DFT results

Ba6Br3PSe2 (C2/m)
functional: r2SCAN+rVV10
reflectivity (450 nm): 12 %
reflectivity (550 nm): 11 %
reflectivity (633 nm): 5 %
reflectivity (650 nm): 4 %

LiFeSi2O6 (C2/c)
functional: r2SCAN+U
number of electrons in occupied 3d states per Fe atom: 5.6
Fe 3d-band center vs. VBM (occupied states): -5.56 eV
number of electrons in occupied 3p states per Si atom: 0.9
Si 3p-band center vs. VBM (occupied states): -4.66 eV
number of electrons in occupied 2p states per O atom: 5.2
O 2p-band center vs. VBM (occupied states): -2.84 eV